{"formula": "MnFe3Ni", "sg": "R3m", "xc": "HSE06 hybrid DFT", "net spin moment [Bohr magnetons per atom]": 2.21}
{"formula": "D024 TiPt3", "sg": "P6_3/mmc", "case": "Au-for-Pt substitution (site 1 of 2), doped with 2.78% gold", "xc": "DFT (PBEsol)", "D(E) averaged from about 0.4 eV below to about 0.4 eV above E_F [states/eV per atom]": 0.575}
{"formula": "PbSn4SeTe4", "sg": "I4/mmm", "case": "(100) slab, 8.8 Å thick film", "xc": "DFT (PBEsol)", "E_surf [J/m²]": 0.32}
{"formula": "BaCu3O4", "sg": "Cmmm", "xc": "vdW-DF-C09", "D(E) averaged from about 0.4 eV below to about 0.4 eV above E_F [states/eV per atom]": 0.361, "maximum atom-resolved spin moment [μB]": 0.001}
{"formula": "CaMn2NAs", "sg": "Cmcm", "xc": "r2SCAN meta-GGA", "length of lattice vector a [Å]": 3.763, "unit-cell edge length b [Å]": 11.66, "length of lattice vector c [Å]": 7.258}
{"formula": "RhIrPt2", "sg": "F222", "xc": "DFT (PBEsol)", "average volume per atom [Å³/atom]": 14.4}
{"formula": "Ti4VGe3", "sg": "I4/mcm", "case": "(101) surface, 8.8 Å film", "xc": "DFT-LDA", "remark": "doubtful: it includes the strain energy of another functional's geometry", "E_surf [J/m²]": 2.22}
{"formula": "Mo2SSe2Te", "sg": "R3m", "case": "neutral Te vacancy, 24-atom cell, from the pure elements", "xc": "HSE06 hybrid DFT", "remark": "doubtful: it includes the strain energy of another functional's geometry", "formation energy E_f [eV]": 2.06}